Simulation summary

r2SCAN on HSE06 geometries gives the Li_Ga–V_N pair in GaN (charge 0, spin 1/2, about Cs symmetry, nucleus: Ga with 3 N at 1.90 to 1.91 Å, with the most spin, mean of 2 alike) (remark: this charge is never the stable one; the isotropic part lacks core polarization; in a test radical the isotropic part was over 25% off the all-electron value) an isotropic ⁶⁹Ga hyperfine coupling a of 215 MHz and an axial ⁶⁹Ga hyperfine coupling b (A∥ = a + 2b) of 37.7 MHz.